Simulation summary

According to r2SCAN ΔSCF on HSE06 geometries, a Si atom (bonded to 4 O at 1.58 to 1.75 Å; 2.3 Å from the defect's centre; 2.5 Å into the amorphous SiO2 from the interface) at interstitial H (charge +1; 1.2 Å into the amorphous SiO2 from the interface) in a stack of SiO2/Si(111) interface (remark: atoms' shifts narrowly missed their lab check; one small model of the interface; a lower structure may be missing; the frozen core made Si's shifts 12% too large in test molecules) has a Si 2p chemical shift relative to the same atom in the absence of the defect of 1.47 eV.